When the etch step (*Si)2(*SiF)SiF → the surface without it + SiF2(g) (SiF2 leaving, with its neighbour's F; once the site has reacted with 1 F2) on clean silicon (100) surface with buckled Si-Si dimers and p(2×2) periodicity (1.18 nm² cell) is calculated with r2SCAN+rVV10 (remark: it's only for a move to another site; its electronic state is in doubt; the saddle may be that of another motion), the zero-point correction to the activation barrier is -0.11 eV.